Computed values

Within rev-vdW-DF2, the band of the torsion of OH bonded to Hf (one mode per cell) at the reacting site after the step Hf-O-H* + SiMe3(NMe2) → Hf-O-SiMe3* + HNMe2 (earlier: HfCl4 binds at O-H and loses Cl as HCl, then H2O replaces the grafted group's Cl with OH, releasing HCl (three times)) on α-cristobalite SiO2(101) with 4.9 single silanols per nm² (1.6 nm² cell) (remark: not checked against measurements; another conformer than in r2SCAN+rVV10; the product may have lower forms; less sure, as it couples to atoms that were held) is found to have an infrared intensity (per cell, field normal to the surface) of 15 km/mol.